DFT results

Crystal; Space group; Method; Remark; Maximum zone-center phonon frequency (no LO-TO splitting) [cm^-1]
AuLa2LiO2Se2; P-4m2; LDA; without LO-TO splitting; 443